formula, symmetry, case, method, unpaired electron number in the q = +1 state, unpaired electron number in the q = 0 state, unpaired electron number in the q = -1 state
zinc gallium aluminum selenide (Zn3GaAlSe6), "R3, rhombohedral", Si(Al), r²SCAN with HSE06 band edges, 0.00, 1, 0.00